At the TASK on r2SCAN geometries level, Si (Fd-3m) with Mn on 3.12% of the Si sites (1.5×10²¹ cm⁻³) (periodic array of neutral dopants, at the undoped r2SCAN lattice, no spin-orbit coupling) (remark: not checked against measurements; its carriers are neither clearly free nor bound; the valence band edge is ill-defined) shows a calculated average majority-spin Mn d-level energy in the gap above the valence-band edge of 0.11 eV, a calculated bottom of the majority-spin Mn d level in the gap, above the valence band edge of -0.15 eV, a calculated top of the majority-spin Mn d level in the gap above the valence band edge of 0.49 eV, an occupancy of the majority-spin Mn d-like gap state of 54 % and a percentage of the majority-spin Mn d level in the gap residing on Mn of 31 %.